Simulation summary

ZrP2O7 (space group Pnnm), (001) surface, 8.2 Å film
functional: r2SCAN
ionization energy: 7.53 eV

ordered Cd$_{0.2}$Zn$_{0.8}$Se$_{0.2}$Te$_{0.8}$ (space group Cm), point defect Sb$_{Cd}$, site fraction 1/5
functional: PBEsol
ΔE$_{sub}$: 2.43 eV

PdV$_2$Te$_6$ (space group C2/m)
functional: r²SCAN+D3(BJ)
cell parameter a: 13.88 Å
lattice parameter b: 3.832 Å
cell length c: 8.917 Å
theoretical density: 6.979 g/cm³
mean distance to the closest neighbouring atom: 2.669 Å
β (conventional cell): 102.2 degrees

ordered CsZn₁.₅Cd₂.₅PAs₂ (space group Fmm2, no. 42)
functional: N12
ΔH$_f$: -0.18 eV per atom

Fe3Al (space group Fm-3m), Ag substituting for Fe (next to 8 Fe), 1 in 24
functional: TASK
remark: doubtful
net spin magnetisation per cell: 60.97 μB

Co$_2$Al$_5$ (space group P6$_3$/mmc), point defect Ti$_{Al}$ (next to 6 Al and 6 Co), site fraction 1/20
functional: r2SCAN
mean density of states in a window of roughly ±0.4 eV centred on E$_F$: 0.280 states/eV per atom

ordered ZrGe$_{1.5}$Si$_{0.5}$N$_4$ (space group Imm2), point defect Vac$_{Ge}$[0] (4-fold site), simulation box of 28 atoms
functional: r2SCAN
remark: doubtful: the cell, or its vacuum, may be too small for this result
mean outward displacement of first-shell atoms from the defect site: 0.296 Å
maximum change in position of a host atom: 0.494 Å

Co$_7$Cu$_3$ (space group P$\bar{6}$m2), point defect Ag$_{Cu}$ (site 2 of 2), doped with 16.7% silver
functional: r2SCAN
mean density of states in a window of roughly ±0.4 eV centred on E$_F$: 0.682 states/eV per atom
spin polarization near E$_F$: -60.90 %
net spin magnetisation per cell: 24.11 μB
maximum site-projected spin moment: 1.847 μB

scheelite-type CaMoO4 (space group I41/a), Na substituting for Ca, 1 in 8
functional: r2SCAN
cell parameter a: 5.230 Å
cell length c: 11.38 Å
average bond length at the dopant site (8 nearest neighbors): 2.505 Å
relative change in volume per atom: 0.155 %

Fe$_5$Ni, (010) film, ~15 Å slab cut parallel to the {110} planes of the cubic parent structure
functional: r2SCAN
remark: not the ground state; doubtful: the result may owe much to the strain of another method's geometry
total magnetic moment per atom: 2.35 μ_B/atom

MgCd2Se3 (space group P-3m1), (10-10) surface, 10.3 Å film
functional: PBEsol
electron affinity: 4.46 eV

Y5InAl2 (space group Fmmm), neutral In vacancy, 32-atom cell
functional: r2SCAN
mean outward displacement of first-shell atoms from the defect site: 0.039 Å
maximum change in position of a host atom: 0.228 Å